Simulation summary

| Crystal | Space group | Case | Functional | Remark | Result |
|---|---|---|---|---|---|
| Mg₂RuIn | P6₃/mmc, hexagonal | (0001)-oriented surface, 16.7 Å film | HSE06 | doubtful: it includes the strain energy of another functional's geometry | surface energy γ 1.0 J/m2 |
| La₂Ir₂Cu | Immm, orthorhombic | (100)-oriented surface, 4.3 Å film | r2SCAN | - | avg. NN distance r_NN 2.583 Å; slab thickness between the outermost nuclei 2.971 Å; shortest interatomic distance 2.419 Å |
| TaCuZn₂ | P4mm, tetragonal | - | mBEEF | - | density of states within about 0.2 eV of the Fermi energy 0.391 states/eV per atom; Fermi-surface average of v_F 6.697 10⁵ m/s |
| ordered Cd₀.₂Zn₀.₈S₀.₂Se₀.₈ | I4̄m2, tetragonal | - | r2SCAN | - | formation energy per atom -0.8 eV atom⁻¹ |